HfO2 (Pca21), Sr on Hf's site next to Ta on Hf's site, charge 0, spin 1/2, about C1 symmetry, nucleus: Hf with 7 O at 2.03 to 2.27 Å, 4.0 Å from the atom with the most spin
functional: r²SCAN on HSE06 geometries
remark: this charge is never the stable one; the electron may be partly the host's own; the isotropic part lacks core polarization
isotropic hyperfine coupling constant of ¹⁷⁷Hf: 14.0 MHz
¹⁷⁷Hf dipolar HFC A$_{dip}$ (A∥ = A$_{iso}$ + 2A_dip): 4.87 MHz

HfZrO$_{4}$ (Pc), $\mathrm{Pt_{Hf}}$, polar orthorhombic phase, Hf and Zr in alternate (001) planes, charge -3, spin 1/2, about C1 symmetry, nucleus: Hf with 7 O at 1.99 to 2.29 Å, 3.21 Å from the atom with the most spin
functional: PBEsol on HSE06 geometries
remark: hardly checked against measurements for such a metal; this charge is never the stable one; the isotropic part lacks core polarization
isotropic hyperfine coupling constant of ¹⁷⁷Hf: -4.33 MHz
¹⁷⁷Hf dipolar HFC A$_{dip}$ (A∥ = A$_{iso}$ + 2A_dip): -0.22 MHz